Within HSE06, a neutral Zn vacancy (next to 3 Cu and 5 Zn) in La3Cu4Zn7 (space group C2/m) (28-atom cell) is found to have a DOS within ~0.4 eV of EF of 0.493 states/eV per atom.
Within HSE06, neutral Vac_La in orthorhombic La2Ni2Zn intermetallic (space group Immm, orthorhombic) (30-atom cell) is found to have a DOS within ~0.4 eV of EF of 0.568 states/eV per atom.
Neutral Vac_Sb in hexagonal lanthanum indium antimonide La10In3Sb3 (space group P-62m, hexagonal) (32-atom cell) was studied in PBEsol, where its DOS within ~0.4 eV of EF equals 1.236 states/eV per atom.
Cu_Rh in trigonal Mg6Rh2Pt intermetallic (space group P-3m1, trigonal) (1 in 8) was studied in HSE06, where its DOS within ~0.4 eV of EF equals 0.297 states/eV per atom.
Neutral Vac_Au (site 2 of 2) in hexagonal PdAu6Sn intermetallic (space group P-6m2, hexagonal) (24-atom cell) was studied in MS-PBEl, where its DOS within ~0.4 eV of EF equals 0.353 states/eV per atom.
Within PBEsol, triclinic tantalum tungsten carbide Ta6WC7 (space group P-1, triclinic) (remark: doubtful: it relaxed to a cell whose proportions differ from the given one's by over 8%) is found to have a DOS within ~0.4 eV of EF of 0.339 states/eV per atom.
Within r²SCAN+D3(BJ), Cl substituting for S (site 2 of 3) in Ta2PdS6 (space group C2/m) (1 in 18) is found to have a DOS within ~0.4 eV of EF of 0.160 states/eV per atom.
Within PBEsol, Zn_Al in monoclinic YAg8Al4 intermetallic (space group C2/m, monoclinic) (1 in 8) is found to have a DOS within ~0.4 eV of EF of 0.354 states/eV per atom.
Neutral Vac_Ge (site 3 of 3) in tetragonal lanthanum iridium rhodium germanide La2Ir3RhGe4 (space group P-4m2, tetragonal) (30-atom cell) was studied in r²SCAN, where its DOS within ~0.4 eV of EF equals 0.506 states/eV per atom.
Within optB88-vdW+U+SOC, trigonal Ni2In3 intermetallic (space group P-3m1, trigonal) is found to have a DOS within ~0.4 eV of EF of 0.346 states/eV per atom.
Within AM05, orthorhombic CoCuAl6 intermetallic (space group Pmmm, orthorhombic) is found to have a DOS within ~0.4 eV of EF of 0.453 states/eV per atom.
trigonal Pt2PdTe3Se3 (space group P31m, trigonal) was studied in MN15-L, where its DOS within ~0.4 eV of EF equals 0.314 states/eV per atom.
Within PBEsol, Zn_Nb in WC-type niobium nitride (25% Zn) is found to have a DOS within ~0.4 eV of EF of 0.439 states/eV per atom.
Neutral Vac_Ca in cubic CaYRhPd intermetallic (space group F-43m, cubic) (32-atom cell) was studied in r²SCAN+D3(BJ), where its DOS within ~0.4 eV of EF equals 0.444 states/eV per atom.
Sc_Ca in tetragonal calcium magnesium nickel germanide CaMgNiGe2 (space group I-4m2, tetragonal) (1 in 5) was studied in WC, where its DOS within ~0.4 eV of EF equals 0.405 states/eV per atom.
orthorhombic Ta2W6NbMo intermetallic (space group Amm2, orthorhombic) was studied in optB86b-vdW, where its DOS within ~0.4 eV of EF equals 0.483 states/eV per atom.
Within optB88-vdW, neutral Sr_i in tetragonal strontium scandium antimonide SrScSb (space group P4/nmm, tetragonal) (24-atom cell) is found to have a DOS within ~0.4 eV of EF of 1.084 states/eV per atom.
Sc_Zr (site 2 of 3) in rhombohedral zirconium sulfide Zr2S3 (space group R-3, rhombohedral) (1 in 16) was studied in GFN1-xTB (tight binding), where its DOS within ~0.4 eV of EF equals 2.736 states/eV per atom.
Within r²SCAN+rVV10, hexagonal zirconium nickel antimonide Zr5NiSb3 (space group P63/mcm, hexagonal) is found to have a DOS within ~0.4 eV of EF of 0.618 states/eV per atom.
Within r²SCAN, Co_Ni in tetragonal RhNi2Zn3 intermetallic (space group P4/mmm, tetragonal) (1 in 8) is found to have a DOS within ~0.4 eV of EF of 0.426 states/eV per atom.
Within MS0, Pd_Cu (site 4 of 6) in tetragonal Cu15In4 intermetallic (space group P4/mmm, tetragonal) (6.67% Pd) is found to have a DOS within ~0.4 eV of EF of 0.293 states/eV per atom.
Co_Ni in cubic V6PtNi intermetallic (space group Pm-3, cubic) (1 in 4) was studied in r²SCAN+SOC, where its DOS within ~0.4 eV of EF equals 1.160 states/eV per atom.
Neutral Vac_Pd (next to 1 Ge and 11 Pd) in tetragonal palladium germanide Pd8Ge (space group I4/mmm, tetragonal) (27-atom cell) was studied in r²SCAN, where its DOS within ~0.4 eV of EF equals 1.000 states/eV per atom.
Ni_Co (12-fold site) in tetragonal gadolinium cobalt silicide GdCo9Si2 (space group I41/amd, tetragonal) (1 in 18) was studied in r²SCAN, where its DOS within ~0.4 eV of EF equals 0.945 states/eV per atom, its spin polarisation of the electronic states near the Fermi level equals -52.90 %, its total spin magnetic moment of the cell equals 34.83 μB and its maximum local spin moment equals 6.665 μB.
Within AM05, Sc8Te3Se5 (space group Imm2) is found to have a DOS within ~0.4 eV of EF of 0.610 states/eV per atom.
Within r²SCAN+D3(BJ), a neutral Bi-on-Ga antisite in BiGaSnTe (space group R3m) (28-atom cell) is found to have a DOS within ~0.4 eV of EF of 0.071 states/eV per atom.
Au substituting for Rh (site 2 of 2) in VRh6Al (space group P4/mmm) (1 in 24) was studied in r²SCAN, where its DOS within ~0.4 eV of EF equals 0.753 states/eV per atom.
Within v2-sregTM, tetragonal Ba2MgAg2 intermetallic (space group P4/mbm, tetragonal) is found to have a DOS within ~0.4 eV of EF of 0.754 states/eV per atom.
Sb_As in orthorhombic Cu3AsS2Se2 (space group Fmm2, orthorhombic) (1 in 4) was studied in r²SCAN, where its DOS within ~0.4 eV of EF equals 0.287 states/eV per atom.
Neutral Vac_Sc (3-fold site) in rhombohedral Sc4SeS2 (space group R-3m, rhombohedral) (28-atom cell) was studied in HSE12s, where its DOS within ~0.4 eV of EF equals 0.484 states/eV per atom.
Ga_Al (site 1 of 6) in trigonal Ni3CuAl6 intermetallic (space group P3m1, trigonal) (4.17% Ga) was studied in vdW-DF-cx, where its DOS within ~0.4 eV of EF equals 0.227 states/eV per atom.
trigonal MoRu5Co intermetallic (space group P3m1, trigonal) was studied in N12 (remark: doubtful: the run may have ended in a false, metastable or unconverged electronic or spin state), where its DOS within ~0.4 eV of EF equals 1.074 states/eV per atom and its maximum local spin moment equals 0.000 μB.